{"compound": "an adlayer of SiCl on Mo(110)", "system": "1.12 nm² cell", "method": "optB88-vdW//rev-vdW-DF2", "remark": "lies above a mixture of thinner and denser layers in rev-vdW-DF2", "mean formation energy per adsorbate (11.6 per nm², against SiH4(g), HCl(g) and H2(g)) [eV]": -1.58}
{"compound": "NH adsorbed on Co/Si-terminated CoSi₂(110)", "system": "simulation cell of 1.21 nm² in the surface plane", "method": "r2SCAN+rVV10//rev-vdW-DF2", "remark": "not checked against measurements; the surface itself rearranges; may be too high, as it was run without spin", "mean formation energy per adsorbate (8.2 per nm², against NH3(g) and H2(g)) [eV]": -0.66, "mean formation energy per adsorbate (9.1 per nm², against NH3(g) and H2(g)) [eV]": -0.57, "mean formation energy per adsorbate (9.9 per nm², against NH3(g) and H2(g)) [eV]": -0.46}
{"compound": "an adlayer of N(CH3)2 on Ru/Si-terminated CsCl-type RuSi(110)", "system": "0.97 nm² cell", "method": "RPBE//rev-vdW-DF2", "remark": "not checked against measurements; the surface itself rearranges", "mean formation energy per adsorbate (6.2 per nm², against CH4(g), NH3(g) and H2(g)) [eV]": 3.67}
{"compound": "adlayer of EtCp on Al/Ir-terminated IrAl(110)", "system": "simulation cell of 1.79 nm² in the surface plane", "method": "RPBE//rev-vdW-DF2", "remark": "not checked against measurements; a forced packing, past saturation", "mean formation energy per adsorbate (4.5 per nm², against CH4(g) and H2(g)) [eV]": 9.24}
{"compound": "BH/Ir(211)", "system": "simulation cell of 1.09 nm² in the surface plane", "method": "RPBE//rev-vdW-DF2", "mean formation energy per adsorbate (20.1 per nm², against BH3(g) and H2(g)) [eV]": -1.35, "mean formation energy per adsorbate (21.0 per nm², against BH3(g) and H2(g)) [eV]": -1.28, "mean formation energy per adsorbate (21.9 per nm², against BH3(g) and H2(g)) [eV]": -1.22, "mean formation energy per adsorbate (23.8 per nm², against BH3(g) and H2(g)) [eV]": -1.09}
{"compound": "adlayer of acac on Ni/Si-terminated NiSi(010) (axes b < a < c)", "system": "1.16 nm² cell, acac: acetylacetonate", "method": "optB88-vdW//rev-vdW-DF2", "remark": "not checked against measurements", "mean formation energy per adsorbate (0.9 per nm², against CH4(g), H2O(g) and H2(g)) [eV]": 2.39, "mean formation energy per adsorbate (1.7 per nm², against CH4(g), H2O(g) and H2(g)) [eV]": 2.49, "mean formation energy per adsorbate (2.6 per nm², against CH4(g), H2O(g) and H2(g)) [eV]": 3.07, "mean formation energy per adsorbate (3.5 per nm², against CH4(g), H2O(g) and H2(g)) [eV]": 3.64, "mean formation energy per adsorbate (4.3 per nm², against CH4(g), H2O(g) and H2(g)) [eV]": 4.01}
{"compound": "CN/Rh(111)", "system": "simulation cell of 1.01 nm² in the surface plane", "method": "RPBE//rev-vdW-DF2", "mean formation energy per adsorbate (1.0 per nm², against CH4(g), NH3(g) and H2(g)) [eV]": 2.83, "mean formation energy per adsorbate (2.0 per nm², against CH4(g), NH3(g) and H2(g)) [eV]": 2.86, "mean formation energy per adsorbate (4.0 per nm², against CH4(g), NH3(g) and H2(g)) [eV]": 2.90, "mean formation energy per adsorbate (6.0 per nm², against CH4(g), NH3(g) and H2(g)) [eV]": 3.03, "mean formation energy per adsorbate (7.0 per nm², against CH4(g), NH3(g) and H2(g)) [eV]": 3.09, "mean formation energy per adsorbate (7.9 per nm², against CH4(g), NH3(g) and H2(g)) [eV]": 3.22}
{"compound": "layer of adsorbed CH₃O on silicon-terminated Mo₃Si (110)", "system": "simulation cell of 1.35 nm² in the surface plane", "method": "optB88-vdW//rev-vdW-DF2", "remark": "not checked against measurements; the surface itself rearranges", "mean formation energy per adsorbate (11.8 per nm², against CH4(g), H2O(g) and H2(g)) [eV]": 0.63}
{"compound": "an adlayer of atomic N on Si-terminated C49-TiSi2(021) (axes a < c < b)", "system": "1.36 nm² cell", "method": "r2SCAN+rVV10//rev-vdW-DF2", "remark": "not checked against measurements", "mean formation energy per adsorbate (0.7 per nm², against N2(g)) [eV]": -1.44, "mean formation energy per adsorbate (2.2 per nm², against N2(g)) [eV]": -1.43, "mean formation energy per adsorbate (3.7 per nm², against N2(g)) [eV]": -1.42, "mean formation energy per adsorbate (5.9 per nm², against N2(g)) [eV]": -1.26}
{"compound": "Me-amd-covered Cu(111)", "system": "1.41 nm² cell, Me-amd: N,N'-dimethylacetamidinate", "method": "RPBE//rev-vdW-DF2", "remark": "not checked against measurements", "mean formation energy per adsorbate (0.7 per nm², against CH4(g), NH3(g) and H2(g)) [eV]": 5.73, "mean formation energy per adsorbate (1.4 per nm², against CH4(g), NH3(g) and H2(g)) [eV]": 5.88, "mean formation energy per adsorbate (2.1 per nm², against CH4(g), NH3(g) and H2(g)) [eV]": 5.90, "mean formation energy per adsorbate (2.8 per nm², against CH4(g), NH3(g) and H2(g)) [eV]": 6.01, "mean formation energy per adsorbate (3.5 per nm², against CH4(g), NH3(g) and H2(g)) [eV]": 6.37, "mean formation energy per adsorbate (4.3 per nm², against CH4(g), NH3(g) and H2(g)) [eV]": 7.18}
{"compound": "ε-TaN(101̄1) slab with a layer of O adatoms on its N-terminated surface", "system": "simulation cell of 1.12 nm² in the surface plane", "method": "RPBE//rev-vdW-DF2", "remark": "not checked against measurements; the surface itself rearranges; at best metastable in rev-vdW-DF2; may be far too high, as forms that rebuild the surface were set aside", "mean formation energy per adsorbate (21.4 per nm², against O2(g)) [eV]": -1.83}
{"compound": "N adlayer on the mixed Co/Si-terminated CoSi(100) surface", "system": "simulation cell of 1.17 nm² in the surface plane", "method": "RPBE//rev-vdW-DF2", "remark": "not checked against measurements; the surface itself rearranges; at best metastable in rev-vdW-DF2; lies above a mixture of thinner and denser layers in rev-vdW-DF2; may be far too high, as forms that rebuild the surface were set aside", "mean formation energy per adsorbate (10.2 per nm², against N2(g)) [eV]": 0.61, "mean formation energy per adsorbate (11.9 per nm², against N2(g)) [eV]": 0.62}
{"compound": "layer of adsorbed NH₂ on aluminum-terminated Al₃Ti (110)", "system": "simulation cell of 1.4 nm² in the surface plane", "method": "optB88-vdW//rev-vdW-DF2", "remark": "not checked against measurements; the surface itself rearranges", "mean formation energy per adsorbate (8.6 per nm², against NH3(g) and H2(g)) [eV]": -0.87, "mean formation energy per adsorbate (10.0 per nm², against NH3(g) and H2(g)) [eV]": -0.85, "mean formation energy per adsorbate (11.4 per nm², against NH3(g) and H2(g)) [eV]": -0.83}
{"compound": "B/Ru(101̄1) adlayer system with atomic B", "system": "simulation cell of 0.93 nm² in the surface plane", "method": "rev-vdW-DF2", "mean formation energy per adsorbate (22.7 per nm², against BH3(g) and H2(g)) [eV]": -1.42, "mean formation energy per adsorbate (23.8 per nm², against BH3(g) and H2(g)) [eV]": -1.42}
{"compound": "layer of F adatoms on the Al-terminated (110) face of gamma-phase TiAl", "system": "simulation cell of 1.37 nm² in the surface plane", "method": "optB88-vdW//rev-vdW-DF2", "remark": "not checked against measurements; the surface itself rearranges; may be far too high, as forms that rebuild the surface were set aside", "mean formation energy per adsorbate (23.4 per nm², against F2(g)) [eV]": -4.56}
{"compound": "NH/δ-Ni₂Si(100), Ni-terminated surface (lattice constants c > a > b)", "system": "simulation cell of 1.05 nm² in the surface plane", "method": "rev-vdW-DF2", "remark": "not checked against measurements; the surface itself rearranges; lies above a mixture of thinner and denser layers in rev-vdW-DF2", "mean formation energy per adsorbate (9.6 per nm², against NH3(g) and H2(g)) [eV]": 0.38}
{"compound": "surface-bound CH₃C layer on (010)-oriented ScSi with scandium–silicon termination (unit cell with c < a < b)", "system": "simulation cell of 1.16 nm² in the surface plane", "method": "RPBE//rev-vdW-DF2", "remark": "not checked against measurements", "mean formation energy per adsorbate (0.9 per nm², against CH4(g) and H2(g)) [eV]": 2.70, "mean formation energy per adsorbate (1.7 per nm², against CH4(g) and H2(g)) [eV]": 2.63, "mean formation energy per adsorbate (2.6 per nm², against CH4(g) and H2(g)) [eV]": 2.69, "mean formation energy per adsorbate (3.4 per nm², against CH4(g) and H2(g)) [eV]": 2.68, "mean formation energy per adsorbate (4.3 per nm², against CH4(g) and H2(g)) [eV]": 2.69, "mean formation energy per adsorbate (5.2 per nm², against CH4(g) and H2(g)) [eV]": 2.72}
{"compound": "layer of adsorbed CH on silicon-terminated NiSi₂ (111)", "system": "simulation cell of 1.15 nm² in the surface plane", "method": "optB88-vdW//rev-vdW-DF2", "remark": "not checked against measurements", "mean formation energy per adsorbate (0.9 per nm², against CH4(g) and H2(g)) [eV]": 1.80}
{"compound": "SiCl/Ni(111)", "system": "simulation cell of 0.85 nm² in the surface plane", "method": "rev-vdW-DF2", "remark": "not checked against measurements", "mean formation energy per adsorbate (9.4 per nm², against SiH4(g), HCl(g) and H2(g)) [eV]": -2.06, "mean formation energy per adsorbate (10.6 per nm², against SiH4(g), HCl(g) and H2(g)) [eV]": -1.89}
{"compound": "NH/Pt(111)", "system": "simulation cell of 1.29 nm² in the surface plane", "method": "r2SCAN+rVV10//rev-vdW-DF2", "remark": "the surface itself rearranges; at best metastable in rev-vdW-DF2; lies above a mixture of thinner and denser layers in rev-vdW-DF2", "mean formation energy per adsorbate (12.4 per nm², against NH3(g) and H2(g)) [eV]": 1.37}
{"compound": "an adlayer of CN on Si-terminated TiSi(210) (axes b < c < a)", "system": "0.97 nm² cell", "method": "RPBE//rev-vdW-DF2", "remark": "not checked against measurements; the surface itself rearranges; at best metastable in rev-vdW-DF2", "mean formation energy per adsorbate (11.3 per nm², against CH4(g), NH3(g) and H2(g)) [eV]": 3.55}
{"compound": "atomic I adlayer on Si-terminated hexagonal MoSi₂(101̄1)", "system": "simulation cell of 1.07 nm² in the surface plane", "method": "optB88-vdW//rev-vdW-DF2", "remark": "not checked against measurements; the surface itself rearranges", "mean formation energy per adsorbate (7.5 per nm², against I2(g)) [eV]": -1.13, "mean formation energy per adsorbate (8.4 per nm², against I2(g)) [eV]": -1.03}
{"compound": "CHC/W(110)", "system": "simulation cell of 1.14 nm² in the surface plane", "method": "optB88-vdW//rev-vdW-DF2", "mean formation energy per adsorbate (6.1 per nm², against CH4(g) and H2(g)) [eV]": 1.13, "mean formation energy per adsorbate (7.0 per nm², against CH4(g) and H2(g)) [eV]": 1.22}
{"compound": "adlayer of ScCp on Al/Sc-terminated Al3Sc(111)", "system": "simulation cell of 1.16 nm² in the surface plane", "method": "rev-vdW-DF2", "remark": "not checked against measurements", "mean formation energy per adsorbate (0.9 per nm², against Sc(s), CH4(g) and H2(g)) [eV]": 3.57, "mean formation energy per adsorbate (1.7 per nm², against Sc(s), CH4(g) and H2(g)) [eV]": 3.55, "mean formation energy per adsorbate (2.6 per nm², against Sc(s), CH4(g) and H2(g)) [eV]": 3.57, "mean formation energy per adsorbate (3.4 per nm², against Sc(s), CH4(g) and H2(g)) [eV]": 3.58, "mean formation energy per adsorbate (4.3 per nm², against Sc(s), CH4(g) and H2(g)) [eV]": 3.86, "mean formation energy per adsorbate (5.2 per nm², against Sc(s), CH4(g) and H2(g)) [eV]": 4.09}